rhombohedral GaAl₃P₂As₂ [R3m], neutral gallium vacancy (V_Ga), 32-atom cell, from the pure elements / SevenNet-l3i5+D3(BJ) (machine-learned potential) / defect formation energy: 3.23 eV
rhombohedral Ba₂Pd₃In [R-3m], neutral nitrogen interstitial (Nᵢ), 24-atom cell, from the pure elements / SevenNet-0 (machine-learned potential) / defect formation energy: 0.81 eV
Zr3TiNb3N8 [R-3m], neutral Zr vacancy, 30-atom cell, from the pure elements / GGA-PBEsol / defect formation energy: 4.06 eV
orthorhombic Sr₂SiS₄ [Ama2], neutral sulfur vacancy (V_S) (3-fold site), 28-atom cell, from the pure elements / DFT-LDA (remark: doubtful: it includes the strain energy of another functional's geometry) / defect formation energy: 3.24 eV